{"formula": "YTiNbO₆", "sg": "P2₁/c", "xc": "r2SCAN meta-GGA", "electron occupation of the 4d subshell per yttrium atom": 1.1, "barycentre of the filled part of the Y 4d band referenced to the valence band edge E_v [eV]": -2.65, "electron occupation of the 3d subshell per titanium atom": 1.9, "barycentre of the filled part of the Ti 3d band referenced to the valence band edge E_v [eV]": -2.71, "electron occupation of the 4d subshell per niobium atom": 2.5, "barycentre of the filled part of the Nb 4d band referenced to the valence band edge E_v [eV]": -3.57}
{"formula": "TiNbGe", "sg": "P-62m", "xc": "r2SCAN meta-GGA", "formation energy [eV per atom]": -0.6}
{"formula": "Cu₃VO₆", "sg": "Cmc2₁", "xc": "r2SCAN meta-GGA", "hole mass along the a-axis [m0]": 2.9, "hole effective mass along [001] [m0]": 3.0}
{"formula": "CaAg₂PuCl₈", "sg": "P2/m", "xc": "r2SCAN+U", "average Bader charge of Ag [e]": 0.69, "average Bader charge of Ca [e]": 1.60, "average Bader charge of Pu [e]": 2.26, "average Bader charge of Cl [e]": -0.66}
{"formula": "Cr₂TiS₄", "sg": "Cm", "xc": "r2SCAN meta-GGA", "magnetization M [Bohr magnetons per atom]": 0.0}
{"formula": "Na₂Co(NO₃)₄", "sg": "P2₁/c", "xc": "r2SCAN+U", "N–O nearest-neighbor distance [Å]": 1.22, "Co–O nearest-neighbor distance [Å]": 2.04, "Na–O nearest-neighbor distance [Å]": 2.35}
{"formula": "Sr₂La₂MgMnO₈", "sg": "Pmm2", "xc": "HSE06 hybrid DFT", "computed energy gap [eV]": 3.8}
{"formula": "PuBO3", "sg": "P21/m", "xc": "r2SCAN+U", "magnetization M [Bohr magnetons per atom]": 0.0}
{"formula": "Mg₂Rh₂Si", "sg": "P4/mbm", "xc": "r2SCAN meta-GGA", "real relative permittivity (n² − k²) at 633 nm": 6.6, "imaginary permittivity ε″ at 633 nm": 15}
{"formula": "ZrBi", "sg": "P4/nmm", "xc": "r2SCAN+rVV10", "real relative permittivity (n² − k²) at 633 nm": 8.4, "imaginary permittivity ε″ at 633 nm": 23}
{"formula": "MgIn2Sn", "sg": "P4mm", "xc": "r2SCAN meta-GGA", "In 5s contribution to N(E_F) in states per eV per In atom": 0.13, "In 5p contribution to N(E_F) in states per eV per In atom": 0.32, "Sn 5s contribution to N(E_F) in states per eV per Sn atom": 0.094, "Sn 5p contribution to N(E_F) in states per eV per Sn atom": 0.51}
{"formula": "MgZn₂TeO₆", "sg": "C2/c", "xc": "r2SCAN meta-GGA", "electron effective mass along an axis tilted 2 degrees from [10−1] [m0]": 0.31, "electron m* (∥ b) [m0]": 0.34, "electron effective mass in a direction tilted 29 degrees from the perpendicular to the ab plane [m0]": 0.35}